rev-vdW-DF2 gives Ni(CH3CH(CH3)NC(CH2)NCH(CH3)CH3)(iPr-amd) adsorbed on Ni/Si-terminated NiSi(111) (iPr-amd: N,N'-diisopropylacetamidinate) (remark: some starts fell apart, so it may be short-lived) a shortest bond from adsorbate Ni to surface Si of 2.19 Å, a shortest bond from adsorbate C to surface Si of 1.99 Å, a shortest bond from adsorbate N to surface Si of 1.78 Å, a longest C-C bond length within the adsorbate of 1.54 Å, a longest C-N bond length within the adsorbate of 1.51 Å and a longest Ni-N bond length within the adsorbate of 2.13 Å.